| Compound | Space group | Case | Method | Result |
|---|---|---|---|---|
| anatase TiO2 | I41/amd | Cu on Ti's site, charge -1, spin 1, about D2d symmetry | r2SCAN on HSE06 geometries | net spin on all the Cu atoms 1.02 electrons; net spin on all the O atoms 0.92 electrons; net spin on all the Ti atoms 0.06 electrons |
| wurtzite ZnO | P63mc | Cu on Zn's site next to N on O's site, charge 0, spin 1, about C1 symmetry | PBEsol on HSE06 geometries | net spin on all the Cu atoms 0.70 electrons; net spin on all the N atoms 0.61 electrons; net spin on all the O atoms 0.50 electrons; net spin on all the Zn atoms 0.19 electrons |